DFT results

chromium(V) fluoride [Pbcm, no. 57], (010) facet, terminated by 2 F over F and Cr, from the bulk band edges | r2SCAN+U+rVV10 | electron affinity (EA): 8.2 eV
RbZn4(BO3)3 [P2/c], (001) surface, ending in half a plane of RbBO over O | r²SCAN | isotropic part of the surface stress tensor (positive for tension): 0.5 N/m
As$_{2}$BaO$_{6}$ [C2/c, no. 15], N-on-O substitution, 8f site at (0.18, 0.38, 0.04), most favorable growth conditions for the defect | r2SCAN with HSE06 band edges | E$_{form}$ at the VBM (q = +3): 1.47 eV | E$_{form}$ at the VBM (q = +2): 1.90 eV | E$_{form}$ at the VBM (q = 0): 4.05 eV | E$_{form}$ at the VBM (q = -1): 6.30 eV
gallium(III) nitride, F-C pair (F$_{\mathrm{i}}$–C$_{\mathrm{Ga}}$) | HSE (remark: C_Ga–F_i(+2) can rearrange into a lower defect; C_Ga–F_i can rearrange into a lower defect) | magnetic moment (q = +2): 0 Bohr magnetons
orthorhombic diruthenium trisilicide, P-on-Si substitution, Wyckoff position 8d at (0.07, 0.21, 0.94), chemical potential limit that minimizes the defect formation energy | r2SCAN with HSE06 band edges (remark: further charges may be stable) | defect formation enthalpy with the Fermi energy at midgap: 0.40 eV
post-aragonite barium carbonate, Cu at an interstitial site, growth conditions giving the lowest defect formation energy | r2SCAN with HSE06 band edges (remark: further charges may be stable) | defect formation enthalpy with the Fermi energy at midgap: 3.65 eV
La$_{5}$SnZn$_{2}$ [I4/mcm, no. 140], (100) facet, terminated by 2 La over Zn | r²SCAN | outward relaxation of surface La atoms relative to the slab center: -0.23 Å
gallium(II) selenide [C2/m, no. 12], Se vacancy defect, 4i, frac. coords. 0.34 0 0.94, growth conditions minimizing the defect's E$_{form}$ | r2SCAN+rVV10 with HSE06 band edges (remark: further charges may be stable) | defect formation enthalpy with the Fermi energy at midgap: 1.60 eV
Ba$_{2}$LiN$_{4}$Re [P2$_{1}$/m, no. 11], H at an interstitial site | r2SCAN with HSE06 band edges (remark: further charges may be stable) | transition level ε(+/−) measured from the VBM: 2.30 eV | transition level ε(+/−) measured down from the CBM: 0.53 eV
beta-trisilicon tetranitride, Pt-on-Si substitution | r2SCAN with HSE06 band edges | N$_{unpaired}$ (q = +2): 0.00 | N$_{unpaired}$ (q = +1): 1 | N$_{unpaired}$ (q = 0): 0.00 | N$_{unpaired}$ (q = -1): 1 | N$_{unpaired}$ (q = -2): 0.00 | N$_{unpaired}$ (q = -3): 1
CaZr(SO4)3 [R3c], N on O's site, site 18b at 0.19 0.45 0.32 | r2SCAN with HSE06 band edges | N$_{unpaired}$ (q = +1): 2 | N$_{unpaired}$ (q = 0): 1 | N$_{unpaired}$ (q = -1): 0.00
GeN$_{4}$SiZn$_{2}$ [P2$_{1}$, no. 4], Li-on-Zn substitution, crystallographic site 2a located at 0.08, 0, 0.37 | r2SCAN with HSE06 band edges (remark: further charges may be stable) | PL FWHM (300 K, electron capture, initial charge 0): 0.56 eV